Computed values

* LiOsF₆ [R3̄]: GGA-PBEsol enthalpy of formation -2.1 eV per atom
* SrAg₂Se₂ [C2/c]: r2SCAN meta-GGA enthalpy of formation -1.0 eV per atom
* Cr₂HfZr₂S₈ [C2/m]: OFR2 (remark: doubtful: it includes the strain energy of another functional's geometry) enthalpy of formation -1.4 eV per atom
* CsKSn₂As₂ [P3m1]: rSCAN enthalpy of formation -0.5 eV per atom
* Ni₈AgAu₃ [P6̄m2]: r2SCAN meta-GGA enthalpy of formation 0.3 eV per atom
* Ti2MoS2Se4 [P3m1]: r2SCAN meta-GGA (remark: doubtful: it includes the strain energy of another functional's geometry) enthalpy of formation -1.0 eV per atom
* Zr4CrN5 [R-3m]: SOGGA (remark: doubtful: it includes the strain energy of another functional's geometry) enthalpy of formation -1.7 eV per atom
* B₃Al₃As₂Sb₄ [P3m1]: r2SCAN meta-GGA enthalpy of formation 0.3 eV per atom